Computed values

| crystal | space group | case | functional | remark | result |
|---|---|---|---|---|---|
| Cu(111) surface covered with Me-amd ligands | - | 0.9 nm² cell, Me-amd: N,N'-dimethylacetamidinate | rev-vdW-DF2 | - | work function (4.4 per nm²) 2.53 eV; mean Bader charge per adsorbate (4.4 per nm²) -0.53 e |
| α-quartz silica | P3₂21, #154 | B(Si)–Hᵢ pair, charge 0, C1 symmetry, local vibrational mode: the 7th highest of 7, in a phonon gap | r²SCAN | its lab check passed, but had no case like this; may lie within the host's longitudinal optical band | harmonic wavenumber 907 cm-1; harmonic wavenumber (¹⁰B in place of ¹¹B at the defect's B) 914 cm-1 |
| thermal ALD of NiSi2 on Si-terminated NiSi2(111) from NiCp(NO), then SiH4, then H2 | - | doses: 10 Pa for 2 s then 100 Pa for 10 s then 100 Pa for 10 s, with 5 s purges | a mean-field microkinetic model on RPBE//rev-vdW-DF2 (worse than guessing on published processes) | this model missed its lab check; growth from the precursor alone may be false; the model has no sink for the precursor's carbon, so any that stays limits growth; saturation is unsure, as dense layers rebuild the surface; no growth of NiSi2, with solid SiO2 favoured; that may be false, as this functional puts deposition too far uphill; not yet steady | net Ni growth per cycle (400 °C) 0.015 atoms/nm²; net Si growth per cycle (400 °C) 0.0058 atoms/nm² |
| molybdenum monocarbide | P6̄m2, #187 | Co(Mo) center, element-rich limits at μi = μi(pure element) or where a vacancy formation energy reaches zero, other compounds neglected | RPBE on r²SCAN geometries | not checked against measurements | solution energy (Mo-rich, Co from bulk Co) 2.32 eV; solution energy (C-rich, Co from bulk Co) 1.96 eV |
| dissociative (e,2e) reaction of gas-phase SiF₂ClI leading to neutral SiF₂Cl and the I⁺ ion | - | - | CCSD(T)//ωB97X-D3(BJ) | not checked against measurements | thermochemical threshold energy at 0 K 13.53 eV |
| zinc-blende Si₀.₅Ge₀.₅ | F4̄3m, #216 | Sb(Si)–Hᵢ pair, ordered alloy, total magnetic moment 0 μB for q = +2 and 1 μB for q = +1, metastable configuration for q = +1 | HSE | one charge is never the lowest (negative U); the pair isn't bound at some charges; such values missed their lab check | relaxation energy (charge +2, from the geometry of charge +1) 0.07 eV; Huang Rhys factor (charge +2, from the geometry of charge +1) 3.5; effective phonon energy (charge +2, along the +2/+1 configuration coordinate) 20 meV; relaxation energy (charge +1, from the geometry of charge +2) 0.07 eV; Huang Rhys factor (charge +1, from the geometry of charge +2) 3.4; effective phonon energy (charge +1, along the +2/+1 configuration coordinate) 21 meV |
| gaseous ZrH2(SH) | - | name: dihydrido(sulfanyl)zirconium | ωB97M-V//ωB97X-D3(BJ) | not checked against measurements | adiabatic ionization energy 7.18 eV |
| free-standing (1̄11) slab of monoclinic (P21/c) ZrO₂ with 5 cation layers | - | 1 added O (peroxo) per side per 44 Å² cell | PBEsol on r²SCAN+rVV10 geometries | not checked against measurements | surface energy (mean of both faces, relative to the crystal and free O2 at 0 K) 1.1 J/m²; energy relative to the bulk monoclinic (P21/c) phase and free O2 at 0 K 305.6 meV per cation; energy change from the bare film (per O added as a peroxide, taking up O2, negative if favorable) 0.059 eV; magnitude of the difference between its faces' vacuum levels 0.00 eV |
| unmodified HfO₂(1̄11) in the monoclinic phase | - | ordered monolayer of the carboxylic acid C9H18O2 (R-COOH → RCOO* + H*, R = octyl, H* on a surface anion), molecular coverage 2.29 nm⁻², 1 per periodic cell | rev-vdW-DF2 | not checked against measurements | reaction energy per molecule (from the uncoated surface and the gas, negative if favourable) -3.15 eV; reaction energy per area (from the uncoated surface and the gas, negative if favourable) -7.2 eV/nm² |
| amorphous TiO2 with 4.1 OH per nm², carrying the product of O-H* + MoF6 → O-MoF5* + HF (with that O pulled off the surface in the product's settled form) | - | reaction MoOF5* + H2 → MoHOF4* + HF, 10 Pa gas pressure, 1.46 nm² cell | transition-state theory on rev-vdW-DF2//r²SCAN+rVV10 | not checked against measurements; one patch of a glass that a learned potential made; the adsorbed and transition states count from slightly different forms of the surface; the precursor's own reaction is doubtful; the reference surface relaxed to a lower form; the surface rearranged as it relaxed | log10 of the net rate per site in s⁻¹, ignoring competing reactions (150 °C) -15.7; log10 of the net rate per site in s⁻¹, ignoring competing reactions (250 °C) -12.2; log10 of the net rate per site in s⁻¹, ignoring competing reactions (350 °C) -9.8; log10 of the net rate per site in s⁻¹, ignoring competing reactions (450 °C) -8.0 |
| breaking of the Si-Ge bond in a cluster model of SiGe, SiH₂(OH)-GeH₃, on reaction with F⁻ in the aqueous phase | - | associative pathway, 3 additional explicit waters, etchant concentration 1 mol/L | ωB97M-V/C-PCM//B3LYP-D4 | this method missed its lab check | Gibbs energy of the reactant complex relative to the separated reactants (25 °C) 21.3 kJ/mol; Gibbs energy of the first intermediate relative to the separated reactants (adduct, 25 °C) 22.0 kJ/mol; Gibbs energy of the second transition state relative to the separated reactants (Si-Ge breaks, 25 °C) 21.3 kJ/mol; Gibbs energy of the second intermediate relative to the separated reactants (with the bond broken and a new group on the center, 25 °C) 10.4 kJ/mol; Gibbs energy of the third transition state relative to the separated reactants (H transfer, 25 °C) 14.7 kJ/mol; Gibbs energy of the product complex relative to the separated reactants (25 °C) -54.1 kJ/mol |
| sinoite (disilicon dinitride oxide) | - | Cu(Si) center, charge -1, spin 1, about C1 symmetry, nucleus: N with 2 Si at 1.68 to 1.69 Å and 1 Cu at 1.91 Å, 1.91 Å from the atom with the most spin | r²SCAN on HSE06 geometries | in a test radical the isotropic part was over 25% off the all-electron value | isotropic ¹⁴N hyperfine coupling a 24.7 MHz; axial ¹⁴N hyperfine coupling b (A∥ = a + 2b) 5.60 MHz |
| H₃PO₄ attack on the phosphosilicate glass (PSG) model cluster PO(OH)₂-OSi(OH)₃ in water with rupture of the P–O bond | - | 3 additional explicit water molecules, 1 M etchant, direct pathway without adduct formation | PBE0-D3(BJ)/SMD//B3LYP-D4 | this method missed its lab check | Gibbs energy of the reactant complex relative to the separated reactants (25 °C) -23.7 kJ/mol; Gibbs energy of the transition state relative to the separated reactants (P-O forms, P-O breaks and H transfer, 25 °C) 130.7 kJ/mol; Gibbs energy of the product complex relative to the separated reactants (25 °C) -2.8 kJ/mol |
| ZrO₂ in the tetragonal P42/nmc structure with Al replacing 3.12% of the cations and F replacing 1.56% of the anions | - | cell and ions relaxed to zero stress, single Zr₃₁AlO₆₃F SQS cell | r²SCAN+rVV10 | - | mean Born effective charge of Al 3.24 e; mean Born effective charge of Zr 5.42 e; mean Born effective charge of O -2.70 e; mean Born effective charge of F -1.48 e |
| reaction Al(C2H5)2(dmap)* → Al(C2H5)2* + dmap* on Al-terminated θ-CuAl2(001) | - | dmap: 1-dimethylamino-2-propoxide | harmonic transition-state theory on r²SCAN+rVV10//rev-vdW-DF2 | the same calculation in rev-vdW-DF2 missed its lab check on barriers; the barrier may be too low, as DFT didn't follow the whole path; the barrier may be far too high, as the path may not begin at the reactant's lowest pose; an earlier saddle may be higher | log10 of the forward rate constant in s⁻¹ (200 °C) -1.8; log10 of the forward rate constant in s⁻¹ (300 °C) 0.8; log10 of the forward rate constant in s⁻¹ (400 °C) 2.6; log10 of the backward rate constant in s⁻¹ (300 °C, per site at unit coverages) 0.4; log10 of the reaction probability per collision from the gas (300 °C) -1.7 |
| H_i near the Al₂O₃/GaN(0001) interface | - | 3.7 Å into the amorphous Al2O3 from interface 1, the Ga face, (0001), of GaN against Al2O3, bonded to 1 O at charge +1, bonded to 1 Al at charge -1, Fermi level at the VBM of GaN, against H2 molecules | HISS | one site in one model; not checked against measurements | formation energy (charge 0) 2.49 eV; formation energy (charge -1) 3.88 eV |
| amorphous indium gallium zinc oxide with an atomic ratio of In:Ga:Zn = 1:3:2 | - | O atom (bonded to 1 In, 1 Ga and 1 Zn; 2.88 Å from the defect) at an O vacancy holding two H (charge 0; as two H on metals; the missing O was bonded to 2 In, 1 Ga and 1 Zn; nearest metals In at 1.6 Å, Ga at 1.8 Å, Zn at 2.7 Å, In at 3.3 Å and Ga at 3.8 Å) | HSE06 on r²SCAN geometries | such values missed their lab check; a learned potential made the glass; the structure isn't a minimum in HSE06; includes a lasting rearrangement of the glass | quadrupole coupling C_Q of ¹⁷O 4.79 MHz |
| aqueous equilibrium [La(H2O)9]³⁺ + Cl⁻ ⇌ [LaCl(H2O)7]²⁺ + 2 H2O | - | - | ωB97M-V/C-PCM//B3LYP-D4 with no outer waters | the same calculation in ωB97M-V/SMD missed its lab check | log10 of the binding constant at 25 °C 3.4 |
| aqueous oxidation of the Si-Si bond of Si(SiH3)(SnH3)(OH)-SiH3 (a cluster model of SiGeSn) by peracetic acid | - | stepwise oxidative pathway, 1 M etchant, 3 added explicit waters | ωB97M-V/SMD//B3LYP-D4 | this method missed its lab check | gas-phase electronic part of the Gibbs energy barrier at 25 °C 75.3 kJ/mol; continuum solvation part of the Gibbs energy barrier at 25 °C -48.3 kJ/mol; zero-point part of the Gibbs energy barrier at 25 °C 1.0 kJ/mol; thermal enthalpy part of the Gibbs energy barrier at 25 °C -0.5 kJ/mol; entropic (-TΔS) part of the Gibbs energy barrier at 25 °C 57.1 kJ/mol |
| w-Al₀.₆₇Sc₀.₃₃N with 8.33% P on the anion sublattice | - | zero external stress, single Al₃₂Sc₁₆P₄N₄₄ SQS cell, lowest-lying free (unconstrained) switching path found, 48-f.u. cell | r²SCAN | not checked against measurements | switching barrier 54.7 meV per formula unit |
| the gas-phase dissociative electron attachment e⁻ + NHMe → CH3⁻ + NH | - | parent molecule: methylaminyl radical | ωB97M-V//ωB97X-D3(BJ) | not checked against measurements | thermochemical threshold energy at 0 K 3.30 eV |
| the gas-phase dissociation PCl4⁻ → PCl3 + Cl⁻ | - | - | ωB97M-V//ωB97X-D3(BJ) | not checked against measurements | dissociation energy at 0 K 1.04 eV |
| HCN on W(110) | - | - | r²SCAN+rVV10//rev-vdW-DF2 | the same calculation in rev-vdW-DF2 missed its lab check on binding energies | harmonic free energy of adsorption at 10 Pa (200 °C) -2.80 eV; harmonic free energy of adsorption at 10 Pa (300 °C) -2.54 eV; harmonic free energy of adsorption at 10 Pa (400 °C) -2.28 eV |
| the reaction cyclo[CCCHCHCH]* → CCHCHCHC* on Rh(211) | - | - | rev-vdW-DF2 | not checked against measurements | reaction energy (each species adsorbed separately) -1.00 eV |
| a-In-Ga-O (cation ratio In:Ga = 3:1) | - | In atom (neighbours O at 2.11, 2.13, 2.24, 2.43, 2.63 and 2.63 Å; nearest metal Ga at 2.96 Å; 1.92 Å from the defect) with the most spin in its sphere at an O vacancy (charge +1; the missing O was bonded to 3 In and 1 Ga; nearest metals Ga at 1.7 Å, In at 1.9 Å, In at 2.4 Å, In at 3.2 Å and Ga at 3.4 Å) | LAK on r²SCAN geometries | not checked against measurements; a learned potential made the glass; it may ionize in a larger cell; the isotropic part lacks core polarization; this form is never the stable one in HSE06 | isotropic ¹¹⁵In hyperfine coupling 2774 MHz; principal ¹¹⁵In hyperfine value (smallest in size) 2707 MHz; principal ¹¹⁵In hyperfine value (middle in size) 2710 MHz; principal ¹¹⁵In hyperfine value (largest in size) 2907 MHz |
| the aqueous cleavage of the Ge-H bond of GeH(GeH3)2-H (a cluster model of germanium) by HF | - | 4 further explicit waters, etchant at 1 mol/L, direct path with no adduct | ωB97M-V/C-PCM//B3LYP-D4 | this method missed its lab check | Gibbs energy of the reactant complex relative to the separated reactants (25 °C) 47.7 kJ/mol; Gibbs energy of the transition state relative to the separated reactants (Ge-F forms, Ge-H breaks and 5 H transfers, 25 °C) 156.9 kJ/mol; Gibbs energy of the product complex relative to the separated reactants (25 °C) 38.5 kJ/mol |
| interstitial H in amorphous Ga-Zn oxide (Ga:Zn = 1:1) | - | charge -1, as a hydroxyl whose O is bonded to Zn at 1.94 Å, Zn at 2.05 Å, with the next O 1.87 Å from H | r²SCAN | a learned potential made the glass; this method's wavenumbers just missed their lab check | harmonic O-H stretch wavenumber 3560 cm-1; O-H bond length 0.975 Å; Bader charge of H 0.59 e |
| intermediate of the aqueous Si(OH)F₂-OSiH₃ + HF₂⁻ reaction (Si–O cleavage, SiO₂ cluster model) | - | no further explicit waters, etchant at 1 mol/L, associative path; at this point: adduct | ωB97M-V/SMD//B3LYP-D4 | - | Si-O Wiberg bond order (bond to the leaving group) 0.68; intrinsic atomic orbital charge on the central Si 2.01 e; intrinsic atomic orbital charge on the leaving O -1.03 e |
| a-InGaZnO₄ at a low density of 5.24 g/cm³ | - | O atom (bonded to 2 In and 2 Zn; 3.40 Å from the defect) at an O vacancy holding one H (charge +1; as H on metal; the missing O was bonded to 1 Ga and 2 Zn; nearest metals Ga at 1.9 Å, Zn at 2.1 Å, Zn at 2.2 Å, Zn at 3.0 Å and Ga at 3.0 Å) | HSE06 on r²SCAN geometries | such values missed their lab check; a learned potential made the glass; includes a lasting rearrangement of the glass | quadrupole coupling C_Q of ¹⁷O -1.39 MHz |
| adsorbed layer of CHC on Si-terminated MnP-type RhSi(011), indexed with b < a < c | - | periodic surface cell of 1.58 square nanometres | r²SCAN+rVV10//rev-vdW-DF2 | not checked against measurements | mean formation energy per adsorbate (0.6 per nm², against CH4(g) and H2(g)) 3.56 eV; mean formation energy per adsorbate (2.5 per nm², against CH4(g) and H2(g)) 3.57 eV; mean formation energy per adsorbate (3.2 per nm², against CH4(g) and H2(g)) 3.74 eV; mean formation energy per adsorbate (8.8 per nm², against CH4(g) and H2(g)) 4.24 eV; mean formation energy per adsorbate (10.1 per nm², against CH4(g) and H2(g)) 4.30 eV |
| reaction 3/2 [RhCl(CO)2]2(g) + 11 SiH3Cl(g) → Rh3Si4(s) + 7 SiCl2(g) + 6 CO(g) + 33/2 H2(g) | - | - | rev-vdW-DF2 | this method missed its lab check, putting depositions too far uphill | electronic reaction energy 6.06 eV; reaction free energy with each gas at 1 bar (200 °C) -5.26 eV; reaction free energy with each gas at 1 bar (300 °C) -7.35 eV; reaction free energy with each gas at 1 bar (400 °C) -9.46 eV |
| hexagonal lanthanum oxide | P3̄m1, #164 | Ce(La) center | DD-RSH-CAM | a further charge may be stable; not checked against measurements | highest stable charge 1 e; lowest stable charge -1 e |